* AgInSe2 (R-3m), -1% uniaxial strain along [11-20]: r²SCAN (remark: doubtful: the cell may not be fully relaxed) average nearest-neighbor distance ⟨dNN⟩ 2.797 Å, shortest In–X distance (X in the first shell) 2.776 Å, distance from In to its farthest first-shell neighbor 2.794 Å
* BiInS3 (R3m), on the lattice of BiInSe3: HSE06+D3 average nearest-neighbor distance ⟨dNN⟩ 2.692 Å, avg. 1NN shell distance (S site) 2.789 Å
* MnPd3Zn4 (P4/mmm), +2% biaxial strain in the (001) plane, other dimensions held: PBEsol average nearest-neighbor distance ⟨dNN⟩ 2.633 Å, shortest Mn–X distance (X in the first shell) 2.620 Å, distance from Mn to its farthest first-shell neighbor 3.114 Å
* Nb2Mo5 (I4/mmm), +1.6% uniaxial strain along [110], other dimensions held: r²SCAN average nearest-neighbor distance ⟨dNN⟩ 2.744 Å, shortest Nb–X distance (X in the first shell) 2.775 Å, distance from Nb to its farthest first-shell neighbor 2.827 Å
* Hg2Be2SeTe3 (P3m1), +2.4% biaxial strain in the (10-10) plane, other dimensions held: r²SCAN average nearest-neighbor distance ⟨dNN⟩ 2.569 Å, shortest Be–X distance (X in the first shell) 2.476 Å, distance from Be to its farthest first-shell neighbor 2.607 Å
* Cu2CrGaO4 (P-3m1), spins 120° spiral: PBEsol average nearest-neighbor distance ⟨dNN⟩ 1.873 Å
* SrMg2O3 (Immm), on the lattice of BaMg2O3: HSE06 average nearest-neighbor distance ⟨dNN⟩ 2.160 Å, mean distance d_avg of the 8 nearest atoms from the Sr site 2.792 Å
* Sn4Se3Te5, 2D form: r²SCAN average nearest-neighbor distance ⟨dNN⟩ 2.826 Å, out-of-plane distance between the outermost atoms 3.655 Å, lattice parameter along the a axis 4.017 Å, lattice constant b 13.92 Å, mean distance d_avg of the 6 nearest atoms from the Sn site 2.868 Å
* ZnCl2, 2D form: PBEsol average nearest-neighbor distance ⟨dNN⟩ 2.446 Å, out-of-plane distance between the outermost atoms 2.724 Å, lattice parameter along the a axis 3.520 Å, mean distance d_avg of the 3 nearest atoms from the Cl site 2.446 Å
* SnPSe (Pnna), -3% biaxial strain in the (001) plane, other dimensions held: r²SCAN+rVV10 average nearest-neighbor distance ⟨dNN⟩ 2.410 Å, shortest Sn–X distance (X in the first shell) 2.518 Å, distance from Sn to its farthest first-shell neighbor 2.559 Å
* YScAl6 (P4/mmm), on the lattice of YScGa6: r²SCAN average nearest-neighbor distance ⟨dNN⟩ 2.905 Å, mean distance d_avg of the 12 nearest atoms from the Al site 2.943 Å
* In5Ga3Se8 (Pm), on the lattice of In5Ga3S8: PBEsol average nearest-neighbor distance ⟨dNN⟩ 2.509 Å, mean distance d_avg of the 3 nearest atoms from the Se site 2.573 Å